Task: estimate the B2GP-PLYP-D3(BJ)//ωB97X-D3(BJ) result for the gas-phase ion-pair formation e⁻ + MoCp2Me2 → MoCpMe2⁺ + Cp⁻ + e⁻ (remark: not checked against measurements; a ground state's spin is unsure).
Answer: reaction threshold energy from thermochemistry at 0 K 8.51 eV

Task: estimate the HSE06-D3//r2SCAN+rVV10 result for HNMe2 adsorbed on a free monolayer of WS2 (molecular adsorbate, areal density 0.72 nm⁻²) (remark: not checked against measurements).
Answer: adsorption energy E_ads (negative = exothermic) -0.47 eV